With r²SCAN+rVV10, we obtain for NbSc2Ba5O9Br2 (space group P4mm) an enthalpy of formation of -3.2 eV atom⁻¹.
With DFT (r2SCAN), we obtain for TaMoS3 (tantalum molybdenum sulfide) (space group P21/m) a V/N of 17 Å^3/atom.
With DFT (r2SCAN), we obtain for Ti4N5 (titanium nitride) (space group Fmmm) a magnetic moment of 0.0 μB per atom.
Calculations on CaTi6VN8 (calcium titanium vanadium nitride) (space group Fm-3m) with DFT (r2SCAN) yield a bulk modulus B of 268 GPa.
With DFT (r2SCAN), we obtain for Hf8Cd2Al2N5 (hafnium cadmium aluminum nitride) (space group R3m) a V/N of 15 Å^3/atom.
With DFT (r2SCAN), we obtain for the Nb-Ga-Al compound Nb5Ga2Al15 (space group Cmmm) an enthalpy of formation of -0.4 eV atom⁻¹.
Calculations on W31N48 (tungsten nitride) (space group P-31m) with DFT (r2SCAN) (remark: the magnetic order is undecided) yield a maximum local magnetic moment of 0.06 μ_B, a saturation magnetization of 0.01 T, an absolute spin polarisation at the Fermi level of 23 % and a ferromagnetic stabilization energy relative to the lowest competing magnetic order of 1 meV per magnetic atom.
Calculations on H in an interstitial position in Li-Ca-Rh-Pd compound Li3Ca3RhPd2 (space group P-62m) with BEEF-vdW yield an interstitial hydrogen binding energy of 0.50 eV, a lattice volume expansion due to a single hydrogen interstitial of 3.5 Å³ and a net spin moment change of the simulation cell after inserting one hydrogen atom of 0.00 μ_B.
Calculations on AgFeO2 (space group Pna21) with DFT (r2SCAN) yield a rigidity modulus of 16 GPa and a Young's modulus E of 45 GPa.
With DFT (r2SCAN), we obtain for zinc metaborate (space group C2/c) a ρ_calc of 4.47 g/cm³, an energy relative to the most stable decomposition products of 62 meV atom⁻¹ and a cohesive energy of 5.89 eV atom⁻¹. Experimentally, ZnB2O4 (phase not stated) has a density of 4.2 g/cm³ (single crystal).
With r²SCAN+D4, we obtain for Ga4Sb3Se4 (space group P312) an enthalpy of formation of -0.4 eV atom⁻¹.
Calculations on SrLaInS4 (strontium lanthanum indium sulfide) (space group Pmc21) with hybrid DFT (HSE06) yield a theoretical minimum direct energy gap of 2.67 eV and a theoretical band gap with SOC of 2.62 eV.
With DFT (r2SCAN), we obtain for YHf2Re6 (space group Cmcm) a rigidity modulus of 73 GPa and a Young's modulus E of 201 GPa.
Calculations on Lu3Al3V2O12 (lutetium aluminum vanadium oxide) (space group Ia-3d) with DFT (r2SCAN) yield a rigidity modulus of 91 GPa and a Young's modulus E of 235 GPa.
With r²SCAN+rVV10, we obtain for Sn3O2F2 (space group P21/m) a magnetic moment of 0.0 μB per atom.
Calculations on Cr2VO5 (chromium vanadium oxide) (space group Cmcm) with DFT (r2SCAN) yield a ρ_calc of 4.51 g/cm³, an energy relative to the most stable decomposition products of 51 meV atom⁻¹ and a cohesive energy of 5.69 eV atom⁻¹.